Computed values

## beta-WO3 (Pbcn), Te-on-W substitution, site fraction 1/8
HSE06 hybrid DFT results
remark: doubtful: the cells may differ in a second way, such as a distortion that only some of them made, so their differences needn't come from the stated change
calculated widest gap near the Fermi level: 3.004 eV
calculated gap between filled and empty levels: 3.004 eV
measured: undoped WO3 (monoclinic): band gap = 2.6 eV (approximate value)